First-principles data

HSE06 hybrid DFT predicts that Rh3AuZn2 (space group P4/mmm, tetragonal) has a volume of 14.2 A^3/atom.
DFT (PBEsol) gives Lu3GaInN5 (space group Imm2) a CBM effective mass of 0.12 m_0.
HSE06 hybrid DFT predicts that CdZnSi2As4 (space group I-4, tetragonal) (-1% biaxial strain in the (100) plane) has a lattice constant c of 10.87 Å, a crystal density of 4.905 g/cm³, an average distance from each atom to its closest neighbor of 2.403 Å, a minimum distance from Zn to its nearest neighbors of 2.488 Å, a longest Zn bond length in the first coordination shell of 2.492 Å and an out-of-plane strain ε⊥ for the (100) orientation of 0.930 %.
HSE06 hybrid DFT predicts that TiZnGe (space group P-6m2, hexagonal) (remark: doubtful: it relaxed to a cell whose proportions differ from the given one's by over 8%) has an elastic stiffness constant C44 of 65.34 GPa.
r2SCAN meta-GGA gives Ba2Ge (space group Fm-3m) (remark: without LO-TO splitting) a highest Γ-point phonon frequency of 106 1/cm.
HSE06 hybrid DFT gives HgMgZnS3 (space group Cm, monoclinic) a highest Gamma-point phonon wavenumber of the calculated cell of 360.2 1/cm and an enthalpy of mixing ΔH_mix from the R3m end members HgZn2S3 and HgMg2S3 of 3.987 meV per atom.
r2SCAN+rVV10 gives PdAgC2 (space group P63/mmc, hexagonal) a DOS near EF (about ±0.2 eV) of 0.460 states/eV per atom.
DFT (PBEsol) predicts that IrN2 (space group P21/c, monoclinic) (+2.4% uniaxial strain along [010], other dimensions held) has a computed direct band gap of 1.032 eV.
BEEF-vdW predicts that NbNS (space group Immm, orthorhombic) has a formation enthalpy of -0.62 eV per atom.
rVV10 predicts that InS3 (space group P1, triclinic) has a harmonic mean of the directional hole effective masses of 1.333 m_0, an arithmetic mean of the Voigt and Reuss shear moduli of 8.34 GPa, a Hill-averaged Young's modulus of 22.19 GPa, a highest Gamma-point phonon wavenumber of the calculated cell of 423.4 1/cm and a Hill-averaged Poisson ratio of 0.330.
DFT-LDA gives 1T-SnS2 (at 3 GPa) a volume of 20.2 A^3/atom.
PET-OMAD-S (machine-learned potential) predicts that AgCd2GaSe4 (space group I-42m) has a formation enthalpy of -0.48 eV per atom.